DFT results

r²SCAN gives LaAgW₂O₈ in C2/m a hole effective mass at 7° from the normal to the bc plane of 1.5 mₑ and a hole effective mass at 7° from the c axis of 30 mₑ.
r²SCAN gives GeP₄ in P2₁/c a DOS at the Fermi level of 0.19 per eV per atom.
r²SCAN predicts that La₄Ag₂AuIn in R-3m has a Fermi-level density of states g(EF) in the presence of SOC of 0.78 per eV per atom.
r²SCAN predicts that La2Rh3IrSn4 in P-4m2 has a partial DOS of La 5d states at EF per eV and La atom of 0.80, a partial DOS of La 4f states at EF per eV and La atom of 0.095, a partial DOS of Rh 4d states at EF per eV and Rh atom of 0.54, a partial DOS of Ir 5d states at EF per eV and Ir atom of 0.50, a partial DOS of Sn 5s states at EF per eV and Sn atom of 0.051 and a partial DOS of Sn 5p states at EF per eV and Sn atom of 0.43.
HSE06 predicts that Rb2K3NaCl6 in C2/m has a calculated band-gap energy of 6.4 eV.
r²SCAN+rVV10 gives Rb4GeSiS6 in Cm a shortest Si–S bond length of 2.08 Å, a shortest Ge–S bond length of 2.15 Å and a shortest Rb–S bond length of 3.24 Å.
r²SCAN gives LaCoRuP₂ in I-4m2 a 5d-projected electron count per La site in the occupied bands of 2.2, a normalized first moment of the occupied La 5d projected density of states about EF of -2.93 eV, a 4f-projected electron count per La site in the occupied bands of 0.2, a normalized first moment of the occupied La 4f projected density of states about EF of -1.90 eV, a 3d-projected electron count per Co site in the occupied bands of 8.0 and a normalized first moment of the occupied Co 3d projected density of states about EF of -2.13 eV.
r²SCAN predicts that Ba₂Zn₃SnGe₄ in P-4m2 has a bulk modulus of 56 GPa.
r²SCAN gives Na₃Er₃ZrS₈ in R-3m (remark: 4f levels left out) an E_hull of 0.0 meV atom⁻¹ and a density of 4.38 g/cm^3.
r²SCAN gives La₁₂Y₆Sc in R-3 a Bader volume averaged over La sites of 37.3 Å³, a Bader volume averaged over Y sites of 32.7 Å³ and a Bader volume averaged over Sc sites of 32.3 Å³.
r²SCAN+U predicts that CoAlW₂O₈ in P-1 has an elastic stiffness C11 of 318 GPa, an elastic stiffness C12 of 131 GPa, an elastic stiffness C13 of 137 GPa, an elastic stiffness C22 of 318 GPa, an elastic stiffness C23 of 152 GPa and an elastic stiffness C33 of 273 GPa.
r²SCAN+rVV10 predicts that CsRbHgBr₄ in P2₁/m has an EFG Vzz (Cs) of -2.88 ×10²¹ V/m², an asymmetry parameter of the electric field gradient at Cs of 0.93, a magnitude of CQ(Cs) of 0.238 MHz, a Cs NQR frequency ν_NQR (highest line) of 0.046 MHz, an EFG Vzz (Rb) of -2.97 ×10²¹ V/m² and an asymmetry parameter of the electric field gradient at Rb of 0.42.
r²SCAN+U shifted to the HSE06 gap predicts that spinel LiFeCr₄O₈ has a long-wavelength index of refraction of 2.18, a high-frequency dielectric constant of 4.75, a n(589 nm) of 2.29, an Abbe number of 11, a threshold energy for direct absorption of 1 per micrometer of 2.90 eV and a calculated E_onset − Eg of 0.17 eV.
r²SCAN gives CsAuI4O12 in P-1 an electron effective mass m* of 7.90 mₑ.
r²SCAN+rVV10 gives C9H18F3O3STe2 in P-1 a volume per atom of 10 A^3/atom.
r²SCAN gives Mg₂Te₂O₇ in Cm a Bader volume averaged over Mg sites of 5.0 Å³, a Bader volume averaged over Te sites of 13.9 Å³ and a Bader volume averaged over O sites of 15.3 Å³.
r²SCAN predicts that La₂Ir₃AuGe₄ in P-4m2 has an unscreened free-carrier plasma energy ħω_p of 3.98 eV, a minimum principal-axis bare plasma energy ħω_p,min of 1.87 eV, an energy of the lowest-lying plasmon of 15.47 eV, a quasi-static Q_LSPR (−ε1/ε2) at 633 nm of 0.18, a solar absorptance αs (opaque) of 42 % and a T_vis of a 10 nm film of 40 %.
r²SCAN+U predicts that CsMo(SO₄)₂ in P-3 has a magnitude of CQ(Mo) of 0.965 MHz, a Mo NQR frequency ν_NQR (highest line) of 0.289 MHz, an EFG Vzz (S) of -3.13 ×10²¹ V/m², an asymmetry parameter of the electric field gradient at S of 0.00, a magnitude of CQ(S) of 5.25 MHz and a S NQR frequency ν_NQR (highest line) of 2.63 MHz.
r²SCAN gives NbIr₂Zn in I4/mmm a ΔHf of -0.6 eV/atom.
r²SCAN gives Ba₂La₃Ti₃NbO₁₅ in P3c1 a DOS effective mass md* of the conduction band of 7.3 mₑ, a NC (300 K) of 5e+20 cm^-3, an energy difference between the first and second conduction bands of 0.00 eV, an effective mass of a hole (m*h) of 3.0 mₑ, a valence-band density-of-states effective mass of 3.4 mₑ and a 300 K effective density of valence-band states NV of 1.6e+20 cm^-3.
r²SCAN gives Li₄NBr in R-3m a volume per atom of 14 A^3/atom.
r²SCAN predicts that Ni4AlGe in Pmc21 has a real part ε1 of the complex permittivity for 633 nm light of -6.3 and an imaginary relative permittivity (2nk) at 633 nm of 17.
r²SCAN+U predicts that Cu₃TiO₄ in P2₁/c has a magnetic moment of 0.0 μB per atom.
r²SCAN predicts that Sr2Pb in Pnma has an electron effective mass me* along the a direction of 0.082 mₑ, a me*[010] of 0.10 mₑ and an effective mass of electrons along the crystallographic c axis of 0.14 mₑ.